Simulation summary

r²SCAN predicts that Cr₂C (dichromium carbide) (space group Pnma, no. 62) has a Cr–C nearest-neighbor distance of 1.95 Å. r²SCAN predicts that CaRhSiN (space group P4/nmm, no. 129) has a Si–N nearest-neighbor distance of 1.68 Å, a Ca–N nearest-neighbor distance of 2.32 Å and a Rh–Si nearest-neighbor distance of 2.34 Å. r²SCAN gives Y2Rh4ZnGa3 (space group P-4m2) a Rh–Ga nearest-neighbor distance of 2.42 Å, a Rh–Zn nearest-neighbor distance of 2.47 Å and an Y–Rh nearest-neighbor distance of 3.17 Å. r2SCAN+rVV10 gives AgInS2 (space group Pmn21) an In–S nearest-neighbor distance of 2.37 Å and an Ag–S nearest-neighbor distance of 2.49 Å. r²SCAN gives Sr₃Pd₂ (space group R-3, no. 148) a Pd–Pd nearest-neighbor distance of 2.88 Å and a Sr–Pd nearest-neighbor distance of 3.09 Å. r²SCAN predicts that YNbAl4 (space group F-43m) has an Al–Al nearest-neighbor distance of 2.65 Å, a Nb–Al nearest-neighbor distance of 3.12 Å and an Y–Al nearest-neighbor distance of 3.13 Å. r²SCAN predicts that Cs2HfF6 (space group P-3m1) has a Hf–F nearest-neighbor distance of 2.01 Å and a Cs–F nearest-neighbor distance of 3.10 Å. r2SCAN+rVV10 gives RbKEu2As2 (space group P4mm) a Eu–As nearest-neighbor distance of 3.03 Å, a K–As nearest-neighbor distance of 3.32 Å and a Rb–As nearest-neighbor distance of 3.38 Å. r2SCAN+rVV10 predicts that CaB₅O₈(OH)·H₂O (space group P2₁/c, no. 14) has a H–O nearest-neighbor distance of 0.96 Å, a B–O nearest-neighbor distance of 1.34 Å and a Ca–O nearest-neighbor distance of 2.36 Å. r2SCAN+U+rVV10 gives Cs₃WCl₈ (space group Cmc2₁, no. 36) a W–Cl nearest-neighbor distance of 2.33 Å and a Cs–Cl nearest-neighbor distance of 3.15 Å. r2SCAN+rVV10 predicts that AcI₂Cl (space group Cmcm, no. 63) has an Ac–Cl nearest-neighbor distance of 2.89 Å and an Ac–I nearest-neighbor distance of 3.41 Å. r2SCAN+U+rVV10 gives TlCaCo2Br8 (space group P-1) a Co–Br nearest-neighbor distance of 2.39 Å, a Ca–Br nearest-neighbor distance of 2.85 Å and a Tl–Br nearest-neighbor distance of 3.43 Å. r²SCAN gives Sr5Mg3 (space group P4/mmm) a Sr–Mg nearest-neighbor distance of 3.63 Å. r²SCAN gives VMnPd₂ (space group P4/mmm, no. 123) a Mn–Pd nearest-neighbor distance of 2.72 Å and a V–Pd nearest-neighbor distance of 2.72 Å. r²SCAN predicts that Gd₂TiO₅ (space group P2₁/c, no. 14) has a Ti–O nearest-neighbor distance of 1.78 Å and a Gd–O nearest-neighbor distance of 2.27 Å. r²SCAN gives Nb₂Pd₉In (space group P4/mmm, no. 123) a Nb–Pd nearest-neighbor distance of 2.71 Å, a Pd–Pd nearest-neighbor distance of 2.76 Å and a Pd–In nearest-neighbor distance of 2.79 Å. r2SCAN+rVV10 gives RbCdAuS₂ (space group P2/c, no. 13) an Au–S nearest-neighbor distance of 2.31 Å, a Cd–S nearest-neighbor distance of 2.60 Å and a Rb–S nearest-neighbor distance of 3.37 Å. r²SCAN gives SrCu₄Ga₆ (space group P-6m2, no. 187) a Cu–Ga nearest-neighbor distance of 2.49 Å and a Sr–Ga nearest-neighbor distance of 3.21 Å. r²SCAN predicts that La₃Pd₂PtSn₃ (space group P-62m, no. 189) has a Pt–Sn nearest-neighbor distance of 2.83 Å, a Pd–Sn nearest-neighbor distance of 2.96 Å and a La–Pd nearest-neighbor distance of 3.13 Å. r²SCAN predicts that Ag₆Zn₂Al (space group C2/c, no. 15) has an Ag–Zn nearest-neighbor distance of 2.68 Å and an Ag–Al nearest-neighbor distance of 2.72 Å. r²SCAN predicts that Y2Zn3Si (space group Pmc21) has a Zn–Si nearest-neighbor distance of 2.48 Å, a Zn–Zn nearest-neighbor distance of 2.50 Å and an Y–Zn nearest-neighbor distance of 2.93 Å. r2SCAN+rVV10 gives AlAsSe₄ (space group C2/c, no. 15) an As–Se nearest-neighbor distance of 2.33 Å and an Al–Se nearest-neighbor distance of 2.40 Å. r²SCAN predicts that Li₂USe₃ (space group C2/m, no. 12) has a Li–Se nearest-neighbor distance of 2.78 Å and a U–Se nearest-neighbor distance of 2.82 Å. r2SCAN+rVV10 gives ordered TlI₀.₄Br₀.₆ (space group C2/m, no. 12) a Tl–Br nearest-neighbor distance of 3.17 Å and a Tl–I nearest-neighbor distance of 3.50 Å.